First-principles data

Q: What does scalar-relativistic ωB97M-V give for an isolated neutral Ti–W atom pair (lowest electronic state found, spin-unrestricted) (remark: unlike r2SCAN's)?
A: The N_α − N_β at R = 1.8 Å is 2.

Q: What does DD-PBE0 + transition-state theory with r2SCAN prefactors give for oxygen vacancy in amorphous indium–zinc oxide (In:Zn atomic ratio 2:1) (168-atom sample no. 8) (remark: a learned potential made the glass; not checked against measurements; the highest saddle's energy is only estimated; corrected for the glass's own relaxation)?
A: The E_a of defect diffusion in charge state +2, 100–400 °C is 1.67 eV and the log10 D_0 (cm²/s), q = +2, 100–400 °C is 0.7.

Task: estimate the r2SCAN-D4/SMD//B3LYP-D4 result for the solution-phase reaction NH3 + Si(OH)2(SiH3)2 → Si(OH)2(NH2)(SiH3) + SiH4 (solvent: water) (undissociated molecules at 1 mol/L in pure water, no explicit solvent) (remark: checked against only a few measurements).
Answer: ΔG_rxn at 25 °C -75.5 kJ mol⁻¹

Task: estimate the r2SCAN on PBEsol geometries result for randomly distributed substitutional Ni on Si sites in Ni2 Si1 (Pnma) (6.2 per 100 lattice sites, or 19% of the Si sites).
Answer: rough proportion of the projected density of states (PDOS) at the Fermi energy due to silicon 3 % and rough proportion of the projected density of states (PDOS) at the Fermi energy due to nickel 97 %

Q: What does transition-state theory on ωB97M-V//r2SCAN+rVV10 give for the reaction C5H7O2* + H2O → Hacac + OH* at a full inhibitor layer of acetylacetone (enol) (bound by Hacac + OH* → C5H7O2* + H2O; 2.0 per nm²) on amorphous TiO2 with 4.1 OH per nm² (1.46 nm² cell, gas at 10 Pa) (remark: r2SCAN+rVV10 missed its lab check on layers' densities and losses; one patch of a glass that a learned potential made)?
A: The Arrhenius activation energy at 250 °C, relative to the adsorbed state is 0.66 eV, the log10(k/s⁻¹) from the adsorbed state at 250 °C is 5.7, the log10 of the back-reaction rate constant in s⁻¹ at 250 °C is 11.7, the E_a for desorption of the gaseous product (Arrhenius, 250 °C) is 0.78 eV, the log10 of the desorption rate constant of the gaseous product in s⁻¹ at 250 °C is 10.9 and the lg of the reactive collision probability at the surface at 250 °C is -6.0.

Q: What does HSE06 give for the N_O substitution in the Mo(110)/amorphous SiO2/Mo(110) sandwich containing 1.8 extra O per nm² (1.5 Å from the electrode's outer plane at interface 1, at a site bonded to 2 Mo + 1 Si, 8.9×10¹³ per cm²) (remark: one site in one model)?
A: The number of electrons the electrode gains from the defect, from Bader analysis is -0.35 and the net Bader charge of the N atom is -1.83 e.

Task: estimate the r2SCAN on HSE06 geometries result for a H–O defect pair (H_i–O_i) in A-La2O3 (charge 0, spin 1/2, about Cs symmetry, nucleus: La with 8 O at 2.34 to 3.02 Å, 2.39 Å from the atom with the most spin) (remark: this charge is never the stable one).
Answer: net unpaired spin inside the atomic Voronoi polyhedron -0.009 electrons

Q: What does LAK + Boltzmann transport with a constant mean free path give for Au2 Y3 (P4/mbm) (r2SCAN structure) (remark: the same calculation in r2SCAN missed its lab check)?
A: The low-field ordinary Hall constant at 295 K for a field applied along the a direction (positive if hole-like) is -3.83 ×10⁻¹⁰ m³/C, the R_H (ordinary, B → 0, B ∥ c, T = 295 K, negative if electron-like) is 14.3 ×10⁻¹⁰ m³/C and the ordinary ⟨R_H⟩ (295 K, B → 0, orientation average) is 2.20 ×10⁻¹⁰ m³/C.

Task: estimate the optB88-vdW//rev-vdW-DF2 result for CH2NH2(a) → CH2(a) + NH2(a) on the molybdenum (110) surface (remark: the same calculation in rev-vdW-DF2 missed its lab check).
Answer: activation energy (E_a) relative to the adsorbed reactant state 0.80 eV

Task: estimate the ωB97M-V result for the gas-phase reaction NbEt5 → NbHEt4 + C2H4.
Answer: magnitude of the imaginary frequency at the transition state 96 cm^-1, TS C-H bond distance (cleaving bond) 2.037 Å, TS Nb-C bond distance (cleaving bond) 2.580 Å and d_TS(Nb-H), forming bond 1.771 Å

Q: What does HSE06//r2SCAN+rVV10 give for the removal of one surface atom as GeO(g) on O/Ge(100), coverage 0.8 O nm⁻², adsorbed on the clean p(2×2) buckled-dimer reconstruction (1.28 nm² cell) (remark: not checked against measurements; a rebuilt layer, which a real surface needn't reach; an upper bound)?
A: The removal energy at the easiest site found, with any ligands taken from the surface is 3.31 eV.

Task: estimate the HISS result for V_O + H near the interface of a-Al2O3 on bixbyite In2O3(001) (0.1 Å into the amorphous Al2O3 from interface 1) (remark: one site in one model; a nearby site is lower; a lower state of another sort isn't counted; a lower structure may be missing; the passivant doesn't stay bonded at the defect; not checked against measurements).
Answer: binding energy of H relative to a free H atom (positive if bound), charge state +2 before and after binding 2.84 eV, energy gained by binding a free H atom with the Fermi level at the top of the valence band of bixbyite In2O3 5.99 eV and H binding energy E_b (free-atom reference, positive if bound, E_F at bixbyite In2O3 midgap) 4.21 eV

Task: estimate the PBE0-D3(BJ) on r2SCAN+rVV10 geometries result for the reaction Si-H + H2 → Si-H + H2 of one molecule with one Si-H bond in a-SiN:H with 20 at.% H (Si44N62H26 model) (at one 1.45 Å bond picked as typical, with the attacked Si bonded to 1 H and 3 N, and the leaving H to 1 Si) (remark: the glass is a bond-switching model).
Answer: calculated zone-center band gap of the bare supercell before adding the molecule 5.71 eV, calculated HOMO–LUMO gap of the reactant-complex cell at Γ 5.76 eV and calculated cell bandgap at the Γ point after the reaction 5.71 eV

Q: What does HSE06 give for an unsaturated bond on a Si atom bonded to three C atoms, close to the interface of Al2O3 on 4H-SiC(0001) (0.9 Å into the 4H-SiC from interface 1, the Si face, (0001), of 4H-SiC against Al2O3) (remark: one site in one model; this method failed its lab check)?
A: The effective correlation energy U (negative for negative-U behavior), charge state 0 is 0.90 eV.

Q: What does HSE06 (partly with r2SCAN force constants) + T-matrix and Boltzmann transport give for a P atom occupying an Al lattice site in wurtzite AlN (P6_3mc) (charge -2, P relaxed off the site, no free-carrier scattering, averaged over directions) (remark: the same calculation in r2SCAN missed its lab check on dopants that give free carriers; the defect's scattering is probably a little low; rough, as it's largely extrapolated to long waves)?
A: The k_L (300 K, defect conc. 1e21 cm⁻³) is 27.8 W/(m·K).

Task: estimate the RPBE + dilute-defect thermodynamics result for LuSi (Cmcm) (0.2 at.% excess Si) (remark: the same calculation in r2SCAN missed its lab check on diffusion in compounds).
Answer: c-axis effective activation energy for diffusion mediated by Lu vacancies at 300 °C, E_f + E_m 2.72 eV, c-axis effective activation energy for diffusion mediated by Si vacancies at 300 °C, E_f + E_m 3.85 eV, Q_eff ∥ c (300 °C, Lu antisite-vacancy pair, formation + migration) 10.58 eV, effective activation energy for divacancy-mediated diffusion along the c axis at 300 °C (formation + migration) 4.28 eV, effective activation energy of Lu interstitial diffusion along the c axis at 300 °C (formation + migration) 8.93 eV and effective activation energy of Si interstitial diffusion along the c axis at 300 °C (formation + migration) 2.86 eV

Task: estimate the r2SCAN-D4//ωB97X-D3(BJ) result for the gas-phase dissociative electron attachment e⁻ + C6H5Br → Ph⁻ + Br (parent molecule: bromobenzene) (remark: not checked against measurements).
Answer: thermochemical threshold E_th(0 K) 2.52 eV

Task: estimate the ωB97M-V//ωB97X-D3(BJ) result for the unimolecular decomposition of CClBr2I(g) to CClBrI(g) and Br(g) (remark: not checked against measurements).
Answer: ΔE_diss(0 K) 2.19 eV

Task: estimate the r2SCAN ΔSCF on r2SCAN+rVV10 geometries result for a C atom (in C4H11NSi; bonded to 3 H and N; one of 2 alike) of the adsorbed product of the step O-SiMe2(NMe2)* + H → O-SiMe(NMe2)(CH2)* + H2 (earlier: SiMe2(NMe2)2 binds at O-H and loses NMe2 as HNMe2) on low-cristobalite SiO2 (101) facet terminated by single silanols at 4.9/nm² (coverage 0.61 per nm²) (remark: not checked against measurements; the product may have lower forms).
Answer: C 1s core-electron binding energy shift (ΔCEBE) from C with 3 H and one N as bonded neighbors in an isolated Me2Si(NMe2)2 molecule 0.20 eV, C 1s core-electron binding-energy shift excluding final-state effects, relative to C coordinated by 3 H and N in gas-phase SiMe₂(NMe₂)₂ 0.83 eV and final-state term of the C 1s CLS vs C bonded to 3 H and N in SiMe2(NMe2)2(g) -0.63 eV

Q: What does PBE0-D3(BJ)//ωB97X-D3(BJ) give for dissociative attachment of an electron to the isolated 1:1 pyridine adduct of SnCl4 to give the SnCl4⁻ anion and free pyridine (py: pyridine) (remark: not checked against measurements)?
A: The thermochemical threshold E_th(0 K) is -1.83 eV.

Q: What does r2SCAN+rVV10 give for WCl6 on the bare (010) surface of orthorhombic NiSi (Pnma, b the shortest lattice parameter) (coverage 0.89 per nm², intact) (remark: the thin slab distorts; the surface is metastable, as it has a lower form; at best metastable, as a reacted form is lower in r2SCAN+rVV10)?
A: The shortest bond from adsorbate W to surface Si is 2.50 Å, the shortest bond from adsorbate Cl to surface Ni is 2.29 Å, the shortest bond from adsorbate Cl to surface Si is 2.19 Å and the largest Δr(W–Cl) upon adsorption is 0.392 Å.

Task: estimate the DD-r2SCAN result for a native O interstitial in monoclinic HfO2 (in its lowest form at each charge) (remark: not checked against measurements).
Answer: relaxation volume ΔV_rel of the +1 charge state, Fermi energy at the valence band edge 7.4 Å3 and relaxation volume for q = +1, E_F at the CBM 8.7 Å3

Q: What does r2SCAN+rVV10 give for wurtzite AlN with Sc on 33.3% of the cation sites, with the dopants filling adjacent basal planes in turn (stress-free, Al32Sc16N48 cell)?
A: The mass density ρ is 3.358 g/cm^3, the effective polar-mode frequency perpendicular to the c-axis is 604 cm^-1 and the effective polar optical phonon frequency parallel to the c axis is 552 cm^-1.

Q: What does r2SCAN-D4//ωB97X-D3(BJ) give for the gas-phase dissociative electron attachment e⁻ + GaH3(PMe3) → GaH2(PMe3)⁻ + H (remark: not checked against measurements)?
A: The thermochemical threshold E_th(0 K) is 2.72 eV.